First-principles data

With DFT-r2SCAN, we obtain for BaCuZn [C2/m, no. 12] an interband imaginary permittivity ε″ at 0.5 eV of 80, an interband imaginary permittivity ε″ at 0.75 eV of 47, an interband imaginary permittivity ε″ at 1 eV of 30, an interband imaginary permittivity ε″ at 1.25 eV of 25, an interband imaginary permittivity ε″ at 1.5 eV of 18 and an interband imaginary permittivity ε″ at 2 eV of 12.
Calculations on YCu3Rh4O12 [Im-3, no. 204] with r2SCAN+U yield an interband imaginary permittivity ε″ at 3 eV of 8.2 and an interband imaginary permittivity ε″ at 5 eV of 5.6.
With DFT-r2SCAN, we obtain for NiRh2 [P4/nmm, no. 129] an interband imaginary permittivity ε″ at 0.5 eV of 191, an interband imaginary permittivity ε″ at 0.75 eV of 100, an interband imaginary permittivity ε″ at 1 eV of 70, an interband imaginary permittivity ε″ at 1.25 eV of 60, an interband imaginary permittivity ε″ at 1.5 eV of 47 and an interband imaginary permittivity ε″ at 2 eV of 27.
Calculations on NiRh5Zn6 [Immm, no. 71] with DFT-r2SCAN yield an interband imaginary permittivity ε″ at 3 eV of 11 and an interband imaginary permittivity ε″ at 5 eV of 5.1.
Calculations on BeZrTe [Cmmm, no. 65] with r2SCAN+rVV10 yield an interband imaginary permittivity ε″ at 0.5 eV of 2.9, an interband imaginary permittivity ε″ at 0.75 eV of 6.2, an interband imaginary permittivity ε″ at 1 eV of 13, an interband imaginary permittivity ε″ at 1.25 eV of 9.9, an interband imaginary permittivity ε″ at 1.5 eV of 7.4 and an interband imaginary permittivity ε″ at 2 eV of 10.
With DFT-r2SCAN, we obtain for YZrMn4Ge4 [P4/mmm, no. 123] an interband imaginary permittivity ε″ at 3 eV of 15 and an interband imaginary permittivity ε″ at 5 eV of 9.6.
Calculations on Sr2Au2Zn3 [C2/m, no. 12] with DFT-r2SCAN yield an interband imaginary permittivity ε″ at 3 eV of 5.6 and an interband imaginary permittivity ε″ at 5 eV of 3.7.
With DFT-r2SCAN, we obtain for Ga8Ge [Fmmm, no. 69] an interband imaginary permittivity ε″ at 3 eV of 8.5 and an interband imaginary permittivity ε″ at 5 eV of 1.4.
Calculations on NbAu8Al2 [C2/m, no. 12] with DFT-r2SCAN yield an interband imaginary permittivity ε″ at 3 eV of 13 and an interband imaginary permittivity ε″ at 5 eV of 6.6.
With DFT-r2SCAN, we obtain for Sr2Mg5In5 [Pmmm, no. 47] an interband imaginary permittivity ε″ at 3 eV of 9.4 and an interband imaginary permittivity ε″ at 5 eV of 2.4.
With DFT-r2SCAN, we obtain for PtAu8 [I4/mmm, no. 139] an interband imaginary permittivity ε″ at 3 eV of 8.4 and an interband imaginary permittivity ε″ at 5 eV of 5.1.
Calculations on Ta2Nb4Mo [P-1] with DFT-r2SCAN yield an interband imaginary permittivity ε″ at 3 eV of 18 and an interband imaginary permittivity ε″ at 5 eV of 20.
Calculations on BaPd3S4 [Pm-3n, no. 223] with DFT-r2SCAN yield an interband imaginary permittivity ε″ at 3 eV of 8.2 and an interband imaginary permittivity ε″ at 5 eV of 4.4.
With DFT-r2SCAN, we obtain for CaSiB [P-6m2, no. 187] an interband imaginary permittivity ε″ at 3 eV of 6.8 and an interband imaginary permittivity ε″ at 5 eV of 13.
With DFT-r2SCAN, we obtain for TaRhP [Pnma, no. 62] an interband imaginary permittivity ε″ at 0.5 eV of 46, an interband imaginary permittivity ε″ at 0.75 eV of 25, an interband imaginary permittivity ε″ at 1 eV of 22, an interband imaginary permittivity ε″ at 1.25 eV of 22, an interband imaginary permittivity ε″ at 1.5 eV of 20 and an interband imaginary permittivity ε″ at 2 eV of 23.
With DFT-r2SCAN, we obtain for Nb12MoIn3 [Pmmm, no. 47] an interband imaginary permittivity ε″ at 3 eV of 17 and an interband imaginary permittivity ε″ at 5 eV of 11.
With DFT-r2SCAN, we obtain for RuIrP [F-43m] an interband imaginary permittivity ε″ at 3 eV of 10 and an interband imaginary permittivity ε″ at 5 eV of 8.8.
With DFT-r2SCAN, we obtain for CaZn11Al [C2/m, no. 12] an interband imaginary permittivity ε″ at 3 eV of 14 and an interband imaginary permittivity ε″ at 5 eV of 3.4.
With DFT-r2SCAN, we obtain for CaPdGe3 [P2/m, no. 10] an interband imaginary permittivity ε″ at 0.5 eV of 52, an interband imaginary permittivity ε″ at 0.75 eV of 33, an interband imaginary permittivity ε″ at 1 eV of 22, an interband imaginary permittivity ε″ at 1.25 eV of 18, an interband imaginary permittivity ε″ at 1.5 eV of 15 and an interband imaginary permittivity ε″ at 2 eV of 14.
Calculations on YPtGeSi [Cmcm, no. 63] with DFT-r2SCAN yield an interband imaginary permittivity ε″ at 3 eV of 13 and an interband imaginary permittivity ε″ at 5 eV of 8.2.
With DFT-r2SCAN, we obtain for La8Ag [I4/mmm, no. 139] an interband imaginary permittivity ε″ at 3 eV of 7.1 and an interband imaginary permittivity ε″ at 5 eV of 3.6.
With DFT-r2SCAN, we obtain for BaSr2Mg3 [P4/mmm, no. 123] an interband imaginary permittivity ε″ at 3 eV of 5.2 and an interband imaginary permittivity ε″ at 5 eV of 1.7.
With DFT-r2SCAN, we obtain for KScCu2P2 [P-3m1] an interband imaginary permittivity ε″ at 0.5 eV of 0.01, an interband imaginary permittivity ε″ at 0.75 eV of 0.07, an interband imaginary permittivity ε″ at 1 eV of 0.65, an interband imaginary permittivity ε″ at 1.25 eV of 1.6, an interband imaginary permittivity ε″ at 1.5 eV of 5.8 and an interband imaginary permittivity ε″ at 2 eV of 19.
Calculations on Sr3Pd2Cu2Ge4 [Immm, no. 71] with DFT-r2SCAN yield an interband imaginary permittivity ε″ at 3 eV of 7.2 and an interband imaginary permittivity ε″ at 5 eV of 6.3.
With DFT-r2SCAN, we obtain for Tm2Ni3B6 [Cmmm] an interband imaginary permittivity ε″ at 3 eV of 12 and an interband imaginary permittivity ε″ at 5 eV of 6.1.
With DFT-r2SCAN, we obtain for Sr2Pt5B4 [C2/m, no. 12] an interband imaginary permittivity ε″ at 3 eV of 11 and an interband imaginary permittivity ε″ at 5 eV of 5.6.
With DFT-r2SCAN, we obtain for Nb3Pd2Cu [P4/mmm, no. 123] an interband imaginary permittivity ε″ at 3 eV of 16 and an interband imaginary permittivity ε″ at 5 eV of 9.8.
With DFT-r2SCAN, we obtain for ScHfPt2 [Cmcm] an interband imaginary permittivity ε″ at 0.5 eV of 49, an interband imaginary permittivity ε″ at 0.75 eV of 42, an interband imaginary permittivity ε″ at 1 eV of 39, an interband imaginary permittivity ε″ at 1.25 eV of 33, an interband imaginary permittivity ε″ at 1.5 eV of 28 and an interband imaginary permittivity ε″ at 2 eV of 15.
With DFT-r2SCAN, we obtain for Ag3Sb [Pmm2] an interband imaginary permittivity ε″ at 3 eV of 11 and an interband imaginary permittivity ε″ at 5 eV of 5.2.
With DFT-r2SCAN, we obtain for PtCuZn2 [I4/mmm] an interband imaginary permittivity ε″ at 3 eV of 8.0 and an interband imaginary permittivity ε″ at 5 eV of 7.4.
Calculations on YCu2AlSi [I4mm, no. 107] with DFT-r2SCAN yield an interband imaginary permittivity ε″ at 0.5 eV of 17, an interband imaginary permittivity ε″ at 0.75 eV of 16, an interband imaginary permittivity ε″ at 1 eV of 23, an interband imaginary permittivity ε″ at 1.25 eV of 16, an interband imaginary permittivity ε″ at 1.5 eV of 15 and an interband imaginary permittivity ε″ at 2 eV of 12.
With DFT-r2SCAN, we obtain for NbFeNiRh [Pmmm, no. 47] an interband imaginary permittivity ε″ at 3 eV of 25 and an interband imaginary permittivity ε″ at 5 eV of 8.8.